We ran RPBE on O diffusion along the Σ13 (510)[001] symmetric tilt grain boundary in fcc Cu (remark: the same calculation in r2SCAN missed its lab check) and found that its segregation energy from its most stable site in bulk Cu (negative if bound) is -1.13 eV.